DFT results

[binary-encounter-Bethe (BEB) theory on Hartree-Fock orbitals with an ωB97M-V threshold] gaseous SnH2F2, name: difluorodihydridotin: peak total electron-impact ionization cross section = 5.66 Å²
[binary-encounter-Bethe (BEB) theory on Hartree-Fock orbitals with an ωB97M-V threshold] gaseous Al(NCO)2, name: bis(isocyanato)aluminium (remark: not checked against measurements): peak total electron-impact ionization cross section = 10.5 Å², electron energy at the peak of the ionization cross section = 86 eV
[binary-encounter-Bethe (BEB) theory on Hartree-Fock orbitals with an ωB97M-V threshold] gaseous GeMe(OMe)2, name: dimethoxo(methyl)germanium (remark: not checked against measurements): peak total electron-impact ionization cross section = 14.4 Å², electron energy at the peak of the ionization cross section = 80 eV
[binary-encounter-Bethe (BEB) theory on Hartree-Fock orbitals with an ωB97M-V threshold] gaseous Co(CO)2(NO)(NCMe), name: (acetonitrile)dicarbonyl(nitrosyl)cobalt (remark: not checked against measurements; its ionization threshold is unsure; Hartree-Fock's electronic state may differ from DFT's; spin-contaminated): peak total electron-impact ionization cross section = 15.8 Å², electron energy at the peak of the ionization cross section = 100 eV
[binary-encounter-Bethe (BEB) theory on Hartree-Fock orbitals with an ωB97M-V threshold] gaseous PH, name: phosphorus monohydride (remark: not checked against measurements): peak total electron-impact ionization cross section = 4.38 Å², electron energy at the peak of the ionization cross section = 55 eV
[binary-encounter-Bethe (BEB) theory on Hartree-Fock orbitals with an ωB97M-V threshold] gaseous AgCp, name: (cyclopentadienyl)silver (remark: not checked against measurements; Hartree-Fock's electronic state may differ from DFT's): peak total electron-impact ionization cross section = 17.1 Å², electron energy at the peak of the ionization cross section = 72 eV
[binary-encounter-Bethe (BEB) theory on Hartree-Fock orbitals with an ωB97M-V threshold] gaseous WO2(OEt)2, name: diethoxodioxotungsten (remark: not checked against measurements; Hartree-Fock's electronic state may differ from DFT's): peak total electron-impact ionization cross section = 19.0 Å², electron energy at the peak of the ionization cross section = 89 eV
[binary-encounter-Bethe (BEB) theory on Hartree-Fock orbitals with an ωB97M-V threshold] gaseous RhH(OAc)2, name: bis(acetato)hydridorhodium (remark: not checked against measurements; Hartree-Fock's electronic state may differ from DFT's): peak total electron-impact ionization cross section = 18.4 Å², electron energy at the peak of the ionization cross section = 92 eV
[binary-encounter-Bethe (BEB) theory on Hartree-Fock orbitals with an ωB97M-V threshold] gaseous MoCl5(NHMe2), name: pentachloro(dimethylamine)molybdenum (remark: not checked against measurements; its ionization threshold is unsure; Hartree-Fock's electronic state may differ from DFT's): peak total electron-impact ionization cross section = 26.4 Å², electron energy at the peak of the ionization cross section = 74 eV
[binary-encounter-Bethe (BEB) theory on Hartree-Fock orbitals with an ωB97M-V threshold] gaseous Hguan, name: N,N'-diisopropyl-N'',N''-dimethylguanidine: peak total electron-impact ionization cross section = 29.0 Å²
[binary-encounter-Bethe (BEB) theory on Hartree-Fock orbitals with an ωB97M-V threshold] gaseous GeH2(C2H4), name: (ethylene)dihydridogermanium (remark: not checked against measurements): peak total electron-impact ionization cross section = 10.0 Å², electron energy at the peak of the ionization cross section = 61 eV
[binary-encounter-Bethe (BEB) theory on Hartree-Fock orbitals with an ωB97M-V threshold] gaseous AlHBr2, name: dibromohydridoaluminium (remark: not checked against measurements): peak total electron-impact ionization cross section = 11.0 Å², electron energy at the peak of the ionization cross section = 60 eV